| Compound | Case | Theory | Remark | Result |
|---|---|---|---|---|
| non-crystalline In–Ga–Zn oxide with [In]:[Ga]:[Zn] = 3:1:1 | O atom (bonded to 2 In and 1 Ga; 1.89 Å from the defect) at interstitial H (charge -1; as a hydroxyl; nearest metals Zn at 2.4 Å, In at 2.6 Å, Ga at 2.6 Å, In at 2.7 Å and In at 2.9 Å) | HSE06 on r2SCAN geometries | such values missed their lab check; a learned potential made the glass; metals trap two of the electrons, and in HSE06 such forms are almost never as stable as charge +1; includes a lasting rearrangement of the glass | ¹⁷O QCC (C_Q) 5.78 MHz |
| a-InZnO (In:Zn = 5:1) | O atom (bonded to 4 In at 2.15 to 2.22 Å), quenched sample no. 5, free of defects | DFT-r2SCAN | such values missed their lab check; a learned potential made the glass | ¹⁷O QCC (C_Q) -2.74 MHz; quadrupolar asymmetry parameter η_Q 0.73 |
| a-InGaO (In:Ga = 1:1) | O atom (bonded to 2 In and 1 Ga; 1.60 Å from the defect) at interstitial H (charge -1; as a hydroxyl; nearest metals Ga at 2.3 Å, Ga at 2.5 Å, In at 2.5 Å, In at 3.2 Å and In at 3.2 Å) | HSE06 on r2SCAN geometries | such values missed their lab check; a learned potential made the glass; metals trap two of the electrons, and in HSE06 such forms are almost never as stable as charge +1; includes a lasting rearrangement of the glass; the sign means little, as η is near 1 | ¹⁷O QCC (C_Q) 2.96 MHz |
| amorphous InGaZnO4 (cooled at 270 K/ps) | O atom (bonded to 1 In, 1 Ga and 1 Zn; to 2 Ga and 1 Zn without the defect; 3.00 Å from the defect) at an O vacancy with one H 2.7 Å away (charge -1; as H on metal; the missing O was bonded to 1 In, 1 Ga and 1 Zn; the metals nearest to the vacant site are In at 1.3 Å, Ga at 1.6 Å, Zn at 2.7 Å, In at 3.1 Å and Ga at 3.4 Å) | DFT-r2SCAN | such values missed their lab check; a learned potential made the glass; metals trap two of the electrons, and in HSE06 such forms are almost never as stable as charge +1 | ¹⁷O QCC (C_Q) 3.72 MHz; quadrupolar asymmetry parameter η_Q 0.44 |
| non-crystalline In–Ga–Zn oxide with [In]:[Ga]:[Zn] = 2:1:2 | O atom (bonded to 2 In and 1 Ga; 3.53 Å from the defect) at two interstitial H from a split H2 (charge 0; as one H on metal and a hydroxyl; the metals nearest to either H are In at 1.9 Å, Zn at 2.4 Å, Zn at 2.4 Å, Zn at 2.5 Å and Zn at 2.5 Å) | LAK on r2SCAN geometries | such values missed their lab check; a learned potential made the glass | ¹⁷O QCC (C_Q) 5.53 MHz |
| a-GaZnO (Ga:Zn = 5:1) | O atom (neighbours Ga at 1.82 Å (which has 4 O), Ga at 1.86 Å (3 O), Zn at 1.95 Å (3 O); 2.93 Å from the defect) at an O vacancy (charge 0; the missing O was bonded to 3 Ga; nearest metals Ga at 1.4 Å, Ga at 1.6 Å, Ga at 2.6 Å, Ga at 3.3 Å and Ga at 3.3 Å) | HSE06 on r2SCAN geometries | such values missed their lab check; a learned potential made the glass; includes a lasting rearrangement of the glass | ¹⁷O QCC (C_Q) 5.96 MHz; quadrupolar asymmetry parameter η_Q 0.38 |
| a-InZnO (In:Zn = 2:1) | O atom (bonded to 2 In and 2 Zn; 3.97 Å from the defect) at interstitial H (charge -1; as H on metal; nearest metals Zn at 2.0 Å, In at 2.0 Å, Zn at 2.0 Å, Zn at 2.3 Å and Zn at 3.1 Å) | DFT-r2SCAN | such values missed their lab check; a learned potential made the glass; it may ionize in a larger cell; usually not the lowest form at this charge | ¹⁷O QCC (C_Q) 2.73 MHz; quadrupolar asymmetry parameter η_Q 0.89 |
| a-InGaO (In:Ga = 2:1) | O atom (bonded to 3 In and 1 Ga; 2.44 Å from the defect) at interstitial H (charge -1; as H on metal; nearest metals In at 1.9 Å, In at 1.9 Å, Ga at 2.6 Å, In at 3.2 Å and Ga at 3.3 Å) | DFT-r2SCAN | such values missed their lab check; a learned potential made the glass; usually not the lowest form at this charge; includes a lasting rearrangement of the glass | ¹⁷O QCC (C_Q) 1.85 MHz; quadrupolar asymmetry parameter η_Q 0.79 |
| a-InZnO (In:Zn = 1:1) | O atom (bonded to 1 In and 2 Zn; 2.92 Å from the defect) at an O vacancy holding one H (charge +1; as H on metal; the missing O was bonded to 1 In and 2 Zn; nearest metals Zn at 1.8 Å, In at 2.1 Å, Zn at 2.4 Å, Zn at 3.4 Å and Zn at 3.5 Å) | LAK on r2SCAN geometries | such values missed their lab check; a learned potential made the glass; the structure isn't a minimum in HSE06 | ¹⁷O QCC (C_Q) 4.42 MHz |
| amorphous Ga2O3 | O atom (bonded to 3 Ga; 2.99 Å from the defect) at interstitial H (charge -1; as a hydroxyl; nearest metals Ga at 2.5 Å, Ga at 2.6 Å, Ga at 3.1 Å, Ga at 3.1 Å and Ga at 3.2 Å) | LAK on r2SCAN geometries | such values missed their lab check; a learned potential made the glass; metals trap two of the electrons; includes a lasting rearrangement of the glass | ¹⁷O QCC (C_Q) 4.41 MHz |
| amorphous In-Ga-Zn oxide (In:Ga:Zn = 1:2:1) | O atom (bonded to 1 Ga and 2 Zn; to 1 In, 1 Ga and 2 Zn without the defect; 2.48 Å from the defect) at an O vacancy (charge +2; the missing O was bonded to 2 In, 1 Ga and 1 Zn; nearest metals Ga at 2.1 Å, In at 2.3 Å, Zn at 2.6 Å, In at 3.1 Å and Zn at 3.3 Å) | DFT-r2SCAN | such values missed their lab check; a learned potential made the glass | ¹⁷O QCC (C_Q) 3.65 MHz; quadrupolar asymmetry parameter η_Q 0.88 |
| a-GaZnO (Ga:Zn = 2:1) | O atom (bonded to 2 Ga and 1 Zn at 1.83 to 1.92 Å), quenched sample no. 4, free of defects | HSE06 on r2SCAN geometries | such values missed their lab check; a learned potential made the glass | ¹⁷O QCC (C_Q) 3.22 MHz |
| non-crystalline In–Ga–Zn oxide with [In]:[Ga]:[Zn] = 1:3:6 | O atom (neighbours Zn at 1.88 Å (which has 4 O), Zn at 1.89 Å (4 O), Zn at 1.92 Å (3 O), Zn at 2.37 Å (4 O); 2.66 Å from the defect) at interstitial H (charge -1; as H on metal; nearest metals Zn at 1.7 Å, Zn at 1.7 Å, Zn at 3.1 Å, Zn at 3.1 Å and Zn at 3.3 Å) | HSE06 on r2SCAN geometries | such values missed their lab check; a learned potential made the glass; usually not the lowest form at this charge | ¹⁷O QCC (C_Q) 2.37 MHz; quadrupolar asymmetry parameter η_Q 0.34 |
| non-crystalline In–Ga–Zn oxide with [In]:[Ga]:[Zn] = 3:1:2 | O atom (bonded to 1 In, 1 Ga and 1 Zn; to 2 In, 1 Ga and 1 Zn without the defect; 3.43 Å from the defect) at an O vacancy with one H 4.4 Å away (charge -1; as H on metal; the missing O was bonded to 3 In; the metals nearest to the vacant site are In at 1.5 Å, In at 2.2 Å, Ga at 2.5 Å, In at 2.7 Å and In at 3.5 Å) | DFT-r2SCAN | such values missed their lab check; a learned potential made the glass; it may ionize in a larger cell; metals trap two of the electrons, and in HSE06 such forms are almost never as stable as charge +1; includes a lasting rearrangement of the glass | ¹⁷O QCC (C_Q) 5.35 MHz; quadrupolar asymmetry parameter η_Q 0.71 |
| a-InGaO (In:Ga = 3:1) | O atom (bonded to 2 In and 1 Ga at 1.78 to 2.18 Å), quenched sample no. 6, free of defects | HSE06 on r2SCAN geometries | such values missed their lab check; a learned potential made the glass | ¹⁷O QCC (C_Q) 6.15 MHz |
| a-GaZnO (Ga:Zn = 1:5) | O atom (bonded to 4 Zn; 2.97 Å from the defect) (the higher in coupling of 2 such) at an O vacancy with one H 2.3 Å away (charge -1; as H on metal; the missing O was bonded to 1 Ga and 3 Zn; the metals nearest to the vacant site are Zn at 1.3 Å, Ga at 1.5 Å, Zn at 2.0 Å, Zn at 2.4 Å and Zn at 3.5 Å) | HSE06 on r2SCAN geometries | such values missed their lab check; a learned potential made the glass; metals trap two of the electrons, and in HSE06 such forms are almost never as stable as charge +1 | ¹⁷O QCC (C_Q) 3.62 MHz |